First-principles data

monoclinic strontium sulfide SrS3 (Pc)
functional: r2SCAN
net magnetic moment: 0.00 μB per atom